{"formula": "Zn2Ag2CaSr", "sg": "P-3m1", "xc": "DFT-r2SCAN", "ΔH_f [eV/atom]": -0.3}
{"formula": "PuNa2CsF6", "sg": "R3", "xc": "DFT-r2SCAN", "ΔH_f [eV/atom]": -3.4}
{"formula": "Zr8Co3Pd", "sg": "C222", "xc": "DFT-r2SCAN", "ΔH_f [eV/atom]": -0.2}
{"formula": "AgPd4Cr", "sg": "Pmmm", "xc": "DFT-r2SCAN", "ΔH_f [eV/atom]": -0.1}
{"formula": "PtAgIO6", "sg": "P-31c", "xc": "DFT-r2SCAN", "ΔH_f [eV/atom]": -0.4}
{"formula": "SnGe2Se2S", "sg": "Cmc21", "xc": "r²SCAN+rVV10", "ΔH_f [eV/atom]": -0.2}
{"formula": "Ag5Y4Ca", "sg": "P4/mmm", "xc": "DFT-r2SCAN", "ΔH_f [eV/atom]": -0.3}
{"formula": "Np2YRb3Se6", "sg": "C2/m", "xc": "r²SCAN+rVV10", "ΔH_f [eV/atom]": -1.9}
{"formula": "AuAgHf", "sg": "I4mm", "xc": "DFT-r2SCAN", "ΔH_f [eV/atom]": -0.3}
{"formula": "TaOSCl7", "sg": "Pnma", "xc": "r²SCAN+rVV10", "ΔH_f [eV/atom]": -1.3}
{"formula": "CuPb2KF8", "sg": "P-1", "xc": "DFT-r2SCAN", "ΔH_f [eV/atom]": -2.3}
{"formula": "SrNpBr6", "sg": "R-3", "xc": "r²SCAN+U", "ΔH_f [eV/atom]": -1.9}
{"formula": "Th3Ni4Si4", "sg": "Immm", "xc": "DFT-r2SCAN", "ΔH_f [eV/atom]": -0.9}
{"formula": "Al4Ga3ZnBa2", "sg": "P-4m2", "xc": "DFT-r2SCAN", "ΔH_f [eV/atom]": -0.4}
{"formula": "Ba2AgZn3Ge4", "sg": "P-4m2", "xc": "DFT-r2SCAN", "ΔH_f [eV/atom]": -0.4}
{"formula": "Pd4TiZrHfAs4", "sg": "Pm", "xc": "DFT-r2SCAN", "ΔH_f [eV/atom]": -0.8}